We ran DFT (r2SCAN) on In₃Cu₄Ni₄Pd (No. 156) (at 9 GPa) and found that its density of states within about 0.4 eV of the Fermi level is 0.478 states/eV per atom.